SrMgAgAu (space group R3m, #160) / r2SCAN meta-GGA / first-neighbor distance r(Mg–Au): 2.76 angstrom / first-neighbor distance r(Mg–Ag): 2.80 angstrom / first-neighbor distance r(Sr–Au): 3.21 angstrom